compound	symmetry	method	specific heat at constant volume at 298 K [J g⁻¹ K⁻¹]
Ba4MnGa2S6F4	Cmce	r²SCAN	0.387
tetragonal Na2TiSi4O11·2H2O	P4212, #90	r²SCAN	0.876
monoclinic CaCuP4O12	C2/c, #15	r²SCAN	0.680
trigonal nickel manganese selenide NiMnSe2	P-3m1, #164	r²SCAN	0.352
tetragonal copper zinc aluminum sulfide CuZn2AlS4	I-42m, #121	r²SCAN	0.504
tetragonal YOF	P4/nmm, #129	r²SCAN	0.499
trigonal CaAs2O6	P-31m, #162	r²SCAN	0.540
rhombohedral BaB2S4	R-3c, #167	r²SCAN+rVV10	0.468
monoclinic TiGe2O6	C2/c, #15	r²SCAN	0.548
rhombohedral strontium zinc oxide SrZnO2	R-3m, #166	r²SCAN	0.450
rhombohedral strontium lanthanum oxide Sr3La4O9	R3, #146	r²SCAN	0.366
Ca2ThSi8O20	I422	r²SCAN	0.581
Ag2BiAlS4	Pmn21	r²SCAN	0.315
orthorhombic strontium calcium selenide Sr2CaSe3	Immm, #71	r²SCAN+rVV10	0.319
monoclinic silver cadmium indium sulfide AgCd2InS4	Cm, #8	r²SCAN+rVV10	0.321
tetragonal cesium sodium sulfide CsNaS	P4/nmm, #129	r²SCAN+rVV10	0.382